Computed values

- gallium(III) arsenide in #186, using the GaP cell parameters: PBE theoretical minimum direct energy gap 1.007 eV; vs lab value: unstrained GaAs (F-43m): band gap 1.43 eV (bulk)